Simulation summary

ordered Sn<sub>0.5</sub>Ge<sub>0.5</sub>N (Ima2, No. 46)
functional: GGA-PBEsol
unit cell dimension a: 5.632 Å
lattice parameter b: 7.698 Å
c lattice constant: 5.098 Å
crystallographic density D<sub>x</sub>: 6.591 g/cm³
mean distance to the closest neighbouring atom: 1.961 Å
shortest center-to-vertex distance in the Sn coordination polyhedron: 2.249 Å

PtNiSi<sub>2</sub> (Pmn2<sub>1</sub>, No. 31)
functional: GGA-PBEsol
unit cell dimension a: 3.486 Å
lattice parameter b: 5.356 Å
c lattice constant: 5.787 Å
crystallographic density D<sub>x</sub>: 9.528 g/cm³
mean distance to the closest neighbouring atom: 2.348 Å

Fe<sub>2</sub>PdNi (P4/mmm, No. 123), +1.5% biaxial strain parallel to (001)
functional: GGA-PBEsol
unit cell dimension a: 3.669 Å
c lattice constant: 3.623 Å
crystallographic density D<sub>x</sub>: 9.425 g/cm³
mean distance to the closest neighbouring atom: 2.578 Å
shortest center-to-vertex distance in the Fe coordination polyhedron: 2.578 Å
largest Fe–ligand distance in the first coordination shell: 2.594 Å

Ir<sub>2</sub>Ni<sub>2</sub>GeSi (P-6m2, No. 187)
functional: GGA-PBE
unit cell dimension a: 4.020 Å
c lattice constant: 5.488 Å
crystallographic density D<sub>x</sub>: 13.02 g/cm³
mean distance to the closest neighbouring atom: 2.442 Å

HfTaSnS<sub>6</sub> (P3m1, No. 156), at p = 4 GPa
functional: PBE+D3(BJ)
unit cell dimension a: 3.479 Å
c lattice constant: 16.48 Å
crystallographic density D<sub>x</sub>: 6.449 g/cm³
mean distance to the closest neighbouring atom: 2.503 Å
shortest center-to-vertex distance in the Hf coordination polyhedron: 2.503 Å
largest Hf–ligand distance in the first coordination shell: 2.505 Å

FeB3C (P21/c)
functional: GGA-PBE
unit cell dimension a: 5.705 Å
lattice parameter b: 4.913 Å
c lattice constant: 6.124 Å
conventional unit cell angle β: 122.1 deg

Sn3S5Se (P3m1), +0.75% biaxial strain in the (0001) plane
functional: PBE+D3(BJ)
unit cell dimension a: 3.724 Å
c lattice constant: 17.38 Å
crystallographic density D<sub>x</sub>: 4.736 g/cm³
mean distance to the closest neighbouring atom: 2.610 Å
shortest center-to-vertex distance in the Sn coordination polyhedron: 2.597 Å
largest Sn–ligand distance in the first coordination shell: 2.694 Å

Hf<sub>2</sub>Ti<sub>2</sub>VN<sub>5</sub> (C2/m, No. 12), +1% biaxial strain parallel to (001)
functional: r²SCAN
unit cell dimension a: 10.31 Å
lattice parameter b: 3.106 Å
c lattice constant: 7.488 Å
crystallographic density D<sub>x</sub>: 9.122 g/cm³
mean distance to the closest neighbouring atom: 2.091 Å
shortest center-to-vertex distance in the Hf coordination polyhedron: 2.115 Å